{"formula": "P42/nmc-phase Hf0.5Zr0.5O2 with 6.25% Ge cation substitution and uncompensated vacancies on 1.56% of the O sites", "case": "stress-free, one quasi-random Hf15Zr15Ge2O63 cell", "xc": "r2SCAN meta-GGA", "remark": "the same calculation in r2SCAN+rVV10 missed its lab check; the tetragonal cell is distorted, and is tetragonal only on average", "energy relative to the polar Pca21 phase [meV per formula unit]": 4.3}
{"formula": "scandium-doped tetragonal Hf0.5Zr0.5O2 (space group P42/nmc) with Sc on 18.8% of its cation sites and compensating vacancies on 4.69% of its O sites", "case": "stress-free, one quasi-random Hf13Zr13Sc6O61 cell", "xc": "HSE06 on r2SCAN+rVV10 geometries", "remark": "the same calculation in r2SCAN+rVV10 missed its lab check; the polar phase is strongly distorted; a more distorted form of the stress-free polar phase is lower; the tetragonal cell is distorted, and is tetragonal only on average; nearer to cubic than to tetragonal", "energy relative to the polar Pca21 phase [meV per formula unit]": -29.4}
{"formula": "P42/nmc ZrO2 containing 6.25 cation% Y, 3.12 cation% Ce and compensating vacancies on 1.56% of O sites", "case": "stress-free, one quasi-random Zr29Y2CeO63 cell", "xc": "DFT (PBEsol)", "remark": "the same calculation in r2SCAN+rVV10 missed its lab check", "energy relative to the polar Pca21 phase [meV per formula unit]": -5.5}
{"formula": "(La, Nb):Hf0.5Zr0.5O2, antipolar orthorhombic Pbca, La/(all cations) = 12.5%, Nb/(all cations) = 12.5%", "case": "stress-free, one quasi-random Hf12Zr12La4Nb4O64 cell", "xc": "DFT (PBEsol)", "remark": "not checked against measurements", "energy relative to the polar Pca21 phase [meV per formula unit]": -2.1}
{"formula": "tetragonal (P42/nmc) HfO2 with V on 6.25% of the cation sites and N on 3.12% of the anion sites", "case": "stress-free, one quasi-random Hf30V2O62N2 cell", "xc": "r2SCAN meta-GGA", "remark": "the same calculation in r2SCAN+rVV10 missed its lab check", "energy relative to the polar Pca21 phase [meV per formula unit]": 37.4}
{"formula": "non-polar orthorhombic (Pbcn) HfO2 with Y on 6.25% of the cation sites and compensating vacancies on 1.56% of the O sites, with the dopants filling adjacent cation planes in turn, normal to the polar phase's b axis", "case": "stress-free, Hf30Y2O63 cell", "xc": "DFT (PBEsol)", "remark": "not checked against measurements", "energy relative to the polar Pca21 phase [meV per formula unit]": 83.2}
{"formula": "tetragonal (P42/nmc) ZrO2 with Ta on 12.5% of the cation sites and compensating vacancies on 3.12% of the cation sites", "case": "stress-free, one quasi-random Zr27Ta4O64 cell", "xc": "r2SCAN meta-GGA", "remark": "the same calculation in r2SCAN+rVV10 missed its lab check", "energy relative to the polar Pca21 phase [meV per formula unit]": 20.8}
{"formula": "tetragonal P42/nmc Hf0.5Zr0.5O2 with Lu and Nb substituting 12.5% and 12.5% of the cations, respectively", "case": "stress-free, one quasi-random Hf12Zr12Lu4Nb4O64 cell", "xc": "DFT (PBEsol)", "remark": "the same calculation in r2SCAN+rVV10 missed its lab check", "energy relative to the polar Pca21 phase [meV per formula unit]": 10.8}
{"formula": "HfO2:La,Al (P21/c monoclinic), La on 3.12% and Al on 3.12% of cation sites, compensating vacancies on 1.56% of O sites", "case": "stress-free, one quasi-random Hf30LaAlO63 cell", "xc": "DFT-LDA", "remark": "not checked against measurements", "energy relative to the polar Pca21 phase [meV per formula unit]": -29.8}
{"formula": "nonpolar Pbcn phase of Hf0.5Zr0.5O2 with 6.25% cation-site Y and 3.12% anion-site F substitution", "case": "stress-free, one quasi-random Hf15Zr15Y2O62F2 cell", "xc": "DFT (PBEsol)", "remark": "not checked against measurements", "energy relative to the polar Pca21 phase [meV per formula unit]": 94.1}
{"formula": "P42/nmc Hf0.5Zr0.5O2 containing 12.5 cation% Y, 6.25 cation% Ge and compensating vacancies on 3.12% of O sites", "case": "stress-free, one quasi-random Hf13Zr13Y4Ge2O62 cell", "xc": "DFT (PBEsol)", "remark": "the same calculation in r2SCAN+rVV10 missed its lab check", "energy relative to the polar Pca21 phase [meV per formula unit]": -36.8}
{"formula": "nonpolar orthorhombic Pbcn polymorph of Hf0.5Zr0.5O2 at an Ce cation fraction of 3.12%", "case": "stress-free, one quasi-random Zr16Hf15CeO64 cell", "xc": "DFT (PBEsol)", "remark": "not checked against measurements", "energy relative to the polar Pca21 phase [meV per formula unit]": 84.9}